| formula | space group | theory | remark | formation energy referenced to the Pm-3 phases of Mo<sub>6</sub>IrNi and Mo<sub>6</sub>RhNi [meV per atom] |
|---|---|---|---|---|
| Mo12IrRhNi2 | Fm-3 | PBEsol | doubtful: it includes the strain energy of another functional's geometry | -0.506 |